Within HSE06, LaZr$_2$Pd$_2$ (I4/mmm) is found to have a computed band gap of 0.0 eV. Ba3Au2Zn2P4 (P-3m1) was studied in PBEsol, where its average volume per atom equals 24 A^3/atom.